Calculated properties

Zr-Ti-Nb compound ZrTi₂Nb (space group No. 191) | r2SCAN meta-GGA | crystallographic density Dx: 6.05 g/cm³ | energy relative to competing phases: 106 meV atom⁻¹ | atomisation energy per atom: 5.27 eV/atom | D(EF): 1.01 per eV per atom
LiGe (space group R-3m) | r2SCAN meta-GGA | crystallographic density Dx: 3.66 g/cm³ | energy relative to competing phases: 83 meV atom⁻¹ | atomisation energy per atom: 2.95 eV/atom | D(EF): 0.11 per eV per atom; vs measured: LiGe (I41/a): density = 3.75 g/cm³
RhPd2 (space group I4/mmm) | r2SCAN meta-GGA | crystallographic density Dx: 12.03 g/cm³ | energy relative to competing phases: 13 meV atom⁻¹ | atomisation energy per atom: 4.53 eV/atom | D(EF): 1.43 per eV per atom
tin niobium oxide (SnNbO₃) (space group No. 160) | r2SCAN+rVV10 | crystallographic density Dx: 6.37 g/cm³ | energy relative to competing phases: 265 meV atom⁻¹ | atomisation energy per atom: 5.87 eV/atom | D(EF): 0.34 per eV per atom
Hf2TaC (space group P21/m) | r2SCAN meta-GGA | crystallographic density Dx: 13.81 g/cm³ | energy relative to competing phases: 73 meV atom⁻¹ | atomisation energy per atom: 7.58 eV/atom | D(EF): 0.70 per eV per atom
vanadium palladium copper phosphide (VPdCuP₂) (space group No. 11) | r2SCAN+rVV10 | crystallographic density Dx: 6.86 g/cm³ | atomisation energy per atom: 4.60 eV/atom | D(EF): 0.50 per eV per atom
Ca₄Na₂Ni₃O₁₂Sc (space group No. 5) | r2SCAN meta-GGA | crystallographic density Dx: 4.12 g/cm³
In2SnO5 (space group P-1), no spin | r2SCAN+rVV10 | crystallographic density Dx: 7.12 g/cm³ | atomisation energy per atom: 4.66 eV/atom
Zr2TiO6 (space group P21/c) | r2SCAN meta-GGA | crystallographic density Dx: 5.25 g/cm³ | energy relative to competing phases: 23 meV atom⁻¹ | atomisation energy per atom: 7.26 eV/atom
magnesium zirconium tin oxide (MgZrSnO₄) (space group No. 62) | r2SCAN+rVV10 | crystallographic density Dx: 5.67 g/cm³ | atomisation energy per atom: 6.02 eV/atom
N₆SiW₃ (space group No. 193) | r2SCAN meta-GGA | crystallographic density Dx: 10.52 g/cm³ | energy relative to competing phases: 291 meV atom⁻¹ | atomisation energy per atom: 6.18 eV/atom | D(EF): 0.11 per eV per atom
iron indium hafnium oxide (FeInHf₂O₆) (space group No. 14) | r2SCAN+U | crystallographic density Dx: 8.11 g/cm³ | energy relative to competing phases: 73 meV atom⁻¹
calcium nickel cobalt nitride (Ca₂NiCoN₂) (space group No. 132) | r2SCAN meta-GGA | crystallographic density Dx: 4.25 g/cm³ | energy relative to competing phases: 13 meV atom⁻¹ | atomisation energy per atom: 4.58 eV/atom | D(EF): 0.28 per eV per atom
iron tungsten oxide (Fe₂W₂O₉) (space group No. 36) | r2SCAN+U | crystallographic density Dx: 5.66 g/cm³
BeN₂Si (space group No. 26) | r2SCAN meta-GGA | crystallographic density Dx: 3.26 g/cm³ | energy relative to competing phases: -139 meV atom⁻¹ | atomisation energy per atom: 5.91 eV/atom; vs measured: BeN2Si (wurtzite, P63mc): density = 3.24 g/cm³ (calculated from lattice parameters, X-ray)
Mg-Mn-Pd compound MgMn₂Pd₃ (space group No. 10) | r2SCAN meta-GGA | crystallographic density Dx: 8.34 g/cm³ | energy relative to competing phases: 17 meV atom⁻¹ | atomisation energy per atom: 4.00 eV/atom | D(EF): 0.19 per eV per atom
TbTiVN4 (space group P4122) | r2SCAN meta-GGA | crystallographic density Dx: 6.06 g/cm³ | energy relative to competing phases: 279 meV atom⁻¹
Mo2CrSi2 (space group P4/mbm) | r2SCAN meta-GGA | crystallographic density Dx: 7.12 g/cm³ | energy relative to competing phases: 89 meV atom⁻¹ | atomisation energy per atom: 5.10 eV/atom | D(EF): 0.41 per eV per atom
Ti-Ta-Mn compound Ti₈Ta₁₈Mn (space group No. 229) | r2SCAN meta-GGA | crystallographic density Dx: 12.87 g/cm³ | energy relative to competing phases: 68 meV atom⁻¹ | atomisation energy per atom: 6.76 eV/atom | D(EF): 1.36 per eV per atom
As₈Ba₁₁Fe₆O₃₈ (space group No. 166) | r2SCAN+U | crystallographic density Dx: 4.79 g/cm³ | energy relative to competing phases: 107 meV atom⁻¹
Ge₂In₂S₃ (space group No. 156) | r2SCAN+rVV10 | crystallographic density Dx: 4.72 g/cm³ | atomisation energy per atom: 3.75 eV/atom
copper gold titanium oxide (Cu₂Au₂TiO₄) (space group No. 2) | r2SCAN+U | crystallographic density Dx: 9.39 g/cm³ | energy relative to competing phases: 99 meV atom⁻¹ | D(EF): 0.19 per eV per atom
Nd-Zr-Ta compound NdZr₃Ta₂ (space group No. 129) | r2SCAN meta-GGA | crystallographic density Dx: 9.29 g/cm³ | energy relative to competing phases: 71 meV atom⁻¹ | D(EF): 1.41 per eV per atom
MgSnO (space group P4/nmm) | r2SCAN+rVV10 | crystallographic density Dx: 4.47 g/cm³ | energy relative to competing phases: 525 meV atom⁻¹ | atomisation energy per atom: 4.20 eV/atom | D(EF): 0.28 per eV per atom